{"compound": "orthorhombic Co₂HfSi₂", "space_group": "Pbcm, no. 57", "method": "r2SCAN meta-GGA", "maximum magnetic moment on an individual atom [μB]": 0.57, "saturation magnetization [T]": 0.13, "magnitude of the spin polarization at the Fermi level [%]": 1, "magnetic energy difference ΔE = E_other − EFM (lowest-energy other order) [meV per magnetic atom]": 7}
{"compound": "V3(PO4)2", "space_group": "Pmna", "method": "r2SCAN+U", "remark": "the magnetic order is undecided", "maximum magnetic moment on an individual atom [μB]": 2.20, "saturation magnetization [T]": 0.00, "magnetic energy difference ΔE = E_other − EFM (lowest-energy other order) [meV per magnetic atom]": -212}
{"compound": "LuCoGa", "space_group": "Pnma", "method": "r2SCAN meta-GGA", "maximum magnetic moment on an individual atom [μB]": 1.34, "saturation magnetization [T]": 0.00, "magnitude of the spin polarization at the Fermi level [%]": 0.00, "magnetic energy difference ΔE = E_other − EFM (lowest-energy other order) [meV per magnetic atom]": -78}
{"compound": "CsBa6ScRu4O18", "space_group": "P3m1", "method": "r2SCAN+rVV10", "maximum magnetic moment on an individual atom [μB]": 1.47, "saturation magnetization [T]": 0.00, "magnetic energy difference ΔE = E_other − EFM (lowest-energy other order) [meV per magnetic atom]": -76.5}
{"compound": "monoclinic Be₁₅NiSe₁₆", "space_group": "C2/m, no. 12", "method": "r2SCANh", "maximum magnetic moment on an individual atom [μB]": 1.38, "saturation magnetization [T]": 0.00}
{"compound": "triclinic Al₃Mo₄O₂₀U", "space_group": "P1, no. 1", "method": "r2SCAN+U", "maximum magnetic moment on an individual atom [μB]": 0.77, "saturation magnetization [T]": 0.00}
{"compound": "tetragonal AlAu₂Co₂Ti₂", "space_group": "I4/mmm, no. 139", "method": "r2SCAN meta-GGA", "maximum magnetic moment on an individual atom [μB]": 1.15, "saturation magnetization [T]": 0.00, "magnitude of the spin polarization at the Fermi level [%]": 0.00, "magnetic energy difference ΔE = E_other − EFM (lowest-energy other order) [meV per magnetic atom]": -7}
{"compound": "Sr8Ca7CuO16", "space_group": "P1", "method": "r2SCAN meta-GGA", "remark": "the magnetic order is undecided", "maximum magnetic moment on an individual atom [μB]": 0.59, "saturation magnetization [T]": 0.02, "magnetic energy difference ΔE = E_other − EFM (lowest-energy other order) [meV per magnetic atom]": 0.0}
{"compound": "hexagonal CeNi₅", "space_group": "P6/mmm, no. 191", "method": "r2SCAN meta-GGA", "maximum magnetic moment on an individual atom [μB]": 0.47, "saturation magnetization [T]": 0.16, "magnitude of the spin polarization at the Fermi level [%]": 53}
{"compound": "orthorhombic LiMg₅O₃₀Ti₁₂", "space_group": "Amm2, no. 38", "method": "r2SCAN meta-GGA", "remark": "the magnetic order is undecided", "maximum magnetic moment on an individual atom [μB]": 0.20, "saturation magnetization [T]": 0.02, "magnetic energy difference ΔE = E_other − EFM (lowest-energy other order) [meV per magnetic atom]": 0.0}
{"compound": "trigonal LaO", "space_group": "P3m1, no. 156", "method": "r2SCAN+rVV10", "remark": "the magnetic order is undecided", "maximum magnetic moment on an individual atom [μB]": 0.06, "saturation magnetization [T]": 0.02, "magnitude of the spin polarization at the Fermi level [%]": 76}
{"compound": "hexagonal BeCo₃Ge₃Ni₂", "space_group": "P6₃/mmc, no. 194", "method": "r2SCAN meta-GGA", "maximum magnetic moment on an individual atom [μB]": 1.04, "saturation magnetization [T]": 0.28, "magnitude of the spin polarization at the Fermi level [%]": 6, "magnetic energy difference ΔE = E_other − EFM (lowest-energy other order) [meV per magnetic atom]": 21}
{"compound": "V4SiSb2", "space_group": "I4/mcm", "method": "r2SCAN meta-GGA", "maximum magnetic moment on an individual atom [μB]": 1.49, "saturation magnetization [T]": 0.00, "magnitude of the spin polarization at the Fermi level [%]": 0.00, "magnetic energy difference ΔE = E_other − EFM (lowest-energy other order) [meV per magnetic atom]": -89}
{"compound": "hexagonal Co₃CsO₆", "space_group": "P6₃/mcm, no. 193", "method": "r2SCAN meta-GGA", "maximum magnetic moment on an individual atom [μB]": 0.79, "saturation magnetization [T]": 0.00, "magnetic energy difference ΔE = E_other − EFM (lowest-energy other order) [meV per magnetic atom]": -29}
{"compound": "monoclinic BaMnO₈P₂", "space_group": "C2/m, no. 12", "method": "r2SCAN+U", "maximum magnetic moment on an individual atom [μB]": 2.54, "saturation magnetization [T]": 0.00, "magnetic energy difference ΔE = E_other − EFM (lowest-energy other order) [meV per magnetic atom]": -5}
{"compound": "Ce2N", "space_group": "R-3m", "method": "r2SCAN meta-GGA", "maximum magnetic moment on an individual atom [μB]": 0.96, "saturation magnetization [T]": 0.00, "magnitude of the spin polarization at the Fermi level [%]": 0.00, "magnetic energy difference ΔE = E_other − EFM (lowest-energy other order) [meV per magnetic atom]": -8}